Task: estimate the DD-RSH-CAM result for Zn<sub>2</sub>MgF<sub>6</sub> [P-31m, No. 162] (at 16 GPa).
Answer: theoretical min. direct gap 12.75 eV

Task: estimate the DFT (PBEsol) result for CdZn3Se4 [P-4m2] (remark: without LO-TO splitting).
Answer: highest-frequency Γ mode without LO–TO splitting 229 1/cm